Computed values

## W2MoInSe3 (P2_1/m)
SevenNet-0 (machine-learned potential) results
compression modulus: 28 GPa

## Cu3NiMg2 (R-3m)
EAM (force field) results
compression modulus: 113 GPa

## Sn2PdNi2 (P3m1)
PET-OMat-S (machine-learned potential) results
compression modulus: 128 GPa

## Pt3Co (P4/mmm)
rSCAN results
compression modulus: 249 GPa

## In2C3N6 (C2/m)
r2SCAN results
compression modulus: 102 GPa

## MnTl2SiTe4 (I-42m)
PBEsol results
compression modulus: 28 GPa

## CdRb4As2 (R-3m)
r2SCAN results
compression modulus: 14 GPa

## InNb3 (P4/mmm)
HISS results
compression modulus: 163 GPa